Calculated properties

* reaction PtCl2(CO)(g) + e⁻ → PtCl(CO)(g) + Cl⁻(g): r2SCAN-D4//ωB97X-D3(BJ) (remark: not checked against measurements) thermochemical threshold energy at 0 K -0.77 eV
* gas-phase EI fragmentation pathway InH2(NH2) + e⁻ → InH(NH2) + H⁺ + 2e⁻: B2GP-PLYP-D3(BJ)//ωB97X-D3(BJ) (remark: not checked against measurements) thermochemical threshold energy at 0 K 16.55 eV
* reaction Fe(CO)2(g) + e⁻ → Fe(CO)⁻(g) + CO⁺(g) + e⁻: PBE0-D3(BJ)//ωB97X-D3(BJ) (remark: not checked against measurements) thermochemical threshold energy at 0 K 14.58 eV
* dissociative electron ionisation of an isolated TaCl3(NH2) molecule into TaCl3⁺, neutral NH2 and 2 outgoing electrons: r2SCAN-D4//ωB97X-D3(BJ) (remark: not checked against measurements) thermochemical threshold energy at 0 K 11.46 eV
* the gas-phase dissociative ionization e⁻ + CH2FCl → CH2Cl + F⁺ + 2 e⁻: B2GP-PLYP-D3(BJ)//ωB97X-D3(BJ) (remark: this method's mean absolute error is over its lab check's limit) thermochemical threshold energy at 0 K 21.96 eV
* CF3⁻ + SnH2 fragmentation channel in DEA to gaseous SnH2(CF3): PBE0-D3(BJ)//ωB97X-D3(BJ) (remark: not checked against measurements) thermochemical threshold energy at 0 K 0.12 eV
* gas-phase dissociative electron attachment e⁻ + BHEt → BEt + H⁻: B2GP-PLYP-D3(BJ)//ωB97X-D3(BJ) (remark: not checked against measurements) thermochemical threshold energy at 0 K 2.75 eV
* the gas-phase dissociative ionization e⁻ + NHF2 → NF2⁺ + H + 2 e⁻: CCSD(T)//ωB97X-D3(BJ) (remark: not checked against measurements) thermochemical threshold energy at 0 K 14.69 eV
* the gas-phase dissociative electron attachment e⁻ + GeH3(SH) → GeH3⁻ + SH: r2SCAN-D4//ωB97X-D3(BJ) (remark: not checked against measurements) thermochemical threshold energy at 0 K 1.61 eV
* gas-phase dissociative electron attachment e⁻ + SiH(NHtBu)2 → SiH(NHtBu) + NHtBu⁻: PBE0-D3(BJ)//ωB97X-D3(BJ) (remark: not checked against measurements) thermochemical threshold energy at 0 K 1.92 eV
* gas-phase electron-impact dissociative ionization Ni(CO)2(N2) + e⁻ → CO⁺ + Ni(CO)(N2) + 2e⁻: ωB97M-V//ωB97X-D3(BJ) (remark: not checked against measurements) thermochemical threshold energy at 0 K 15.40 eV
* the gas-phase dissociative electron attachment e⁻ + SiH3(nPr) → SiH2(nPr) + H⁻: B2GP-PLYP-D3(BJ)//ωB97X-D3(BJ) (remark: not checked against measurements) thermochemical threshold energy at 0 K 3.33 eV
* gas-phase dissociative electron attachment e⁻ + InMe(NHMe) → InMe + NHMe⁻: r2SCAN-D4//ωB97X-D3(BJ) (remark: not checked against measurements) thermochemical threshold energy at 0 K 1.07 eV
* gas-phase DEA pathway of In(OAc)3 with In(OAc)2⁻ as the ionic fragment and OAc as the neutral fragment: PBE0-D3(BJ)//ωB97X-D3(BJ) (remark: not checked against measurements) thermochemical threshold energy at 0 K 1.35 eV
* gas-phase ion-pair formation e⁻ + InMe(OAc) → InMe⁺ + OAc⁻ + e⁻: ωB97M-V//ωB97X-D3(BJ) (remark: not checked against measurements) thermochemical threshold energy at 0 K 7.13 eV
* gas-phase dissociative electron attachment e⁻ + SiH3CH2SiH2Me → CH3SiH2CH2SiH2⁻ + H, parent molecule: 1,3-disilabutane: CCSD(T)//ωB97X-D3(BJ) (remark: not checked against measurements) thermochemical threshold energy at 0 K 2.48 eV
* gas-phase dissociative ionization e⁻ + SnMe2Et → SnMe2 + C2H5⁺ + 2 e⁻: PBE0-D3(BJ)//ωB97X-D3(BJ) (remark: not checked against measurements) thermochemical threshold energy at 0 K 9.65 eV
* the gas-phase ion-pair formation e⁻ + Al(SiH3)Cl2 → AlCl2⁻ + SiH3⁺ + e⁻: B2GP-PLYP-D3(BJ)//ωB97X-D3(BJ) (remark: not checked against measurements) thermochemical threshold energy at 0 K 8.74 eV
* Br⁻ + ZnF⁺ ion-pair channel of gas-phase ZnFBr under electron impact: ωB97M-V//ωB97X-D3(BJ) (remark: not checked against measurements) thermochemical threshold energy at 0 K 9.94 eV
* gas-phase ion-pair formation e⁻ + SnH3(vinyl) → SnH2(vinyl)⁺ + H⁻ + e⁻: PBE0-D3(BJ)//ωB97X-D3(BJ) (remark: not checked against measurements) thermochemical threshold energy at 0 K 9.47 eV
* the gas-phase ion-pair formation e⁻ + BF3(NHMe2) → BF2(NHMe2)⁺ + F⁻ + e⁻: r2SCAN-D4//ωB97X-D3(BJ) (remark: not checked against measurements) thermochemical threshold energy at 0 K 9.00 eV
* gas-phase dissociative electron attachment e⁻ + Mo(CO)4(NMe3) → Mo(CO)3(NMe3)⁻ + CO: r2SCAN-D4//ωB97X-D3(BJ) (remark: not checked against measurements) thermochemical threshold energy at 0 K 0.88 eV
* electron-induced heterolysis (CF3)2CO → CF3CO⁺ + CF3⁻ in the gas phase, parent molecule: hexafluoroacetone: ωB97M-V//ωB97X-D3(BJ) (remark: not checked against measurements) thermochemical threshold energy at 0 K 10.25 eV
* the gas-phase ion-pair formation e⁻ + CF3NF2 → NF2CF2⁺ + F⁻ + e⁻, parent molecule: pentafluoromethylamine: CCSD(T)//ωB97X-D3(BJ) (remark: not checked against measurements) thermochemical threshold energy at 0 K 10.83 eV
* gas-phase dissociative electron attachment e⁻ + AlH2(OSiMe3) → AlH2 + OSiMe3⁻: B2GP-PLYP-D3(BJ)//ωB97X-D3(BJ) (remark: not checked against measurements) thermochemical threshold energy at 0 K 2.90 eV
* dissociative electron attachment to gas-phase CClI2 yielding CClI⁻ + I: CCSD(T)//ωB97X-D3(BJ) (remark: not checked against measurements) thermochemical threshold energy at 0 K -0.24 eV
* gas-phase EI fragmentation pathway MnO2 + e⁻ → MnO + O⁺ + 2e⁻: B2GP-PLYP-D3(BJ)//ωB97X-D3(BJ) (remark: not checked against measurements; spin-contaminated) thermochemical threshold energy at 0 K 17.95 eV
* the gas-phase dissociative electron attachment e⁻ + MeOCH2CH2OMe → CH2OMe⁻ (rearranged) + CH2OMe, parent molecule: 1,2-dimethoxyethane: PBE0-D3(BJ)//ωB97X-D3(BJ) (remark: not checked against measurements) thermochemical threshold energy at 0 K 1.62 eV
* gas-phase dissociative ionization e⁻ + MgEtCl → MgCl + C2H5⁺ + 2 e⁻: CCSD(T)//ωB97X-D3(BJ) (remark: not checked against measurements) thermochemical threshold energy at 0 K 10.54 eV
* dissociative ionization of gas-phase SiBr2I2 by electron impact to give SiBrI2⁺ + Br + 2e⁻: r2SCAN-D4//ωB97X-D3(BJ) (remark: not checked against measurements) thermochemical threshold energy at 0 K 10.95 eV
* dissociative ionization of gas-phase MgBr(OH) by electron impact to give Mg(OH)⁺ + Br + 2e⁻: ωB97M-V//ωB97X-D3(BJ) (remark: not checked against measurements) thermochemical threshold energy at 0 K 11.51 eV
* gas-phase dissociative ionization e⁻ + TeHPh → TeH + Ph⁺ + 2 e⁻: CCSD(T)//ωB97X-D3(BJ) (remark: not checked against measurements) thermochemical threshold energy at 0 K 10.92 eV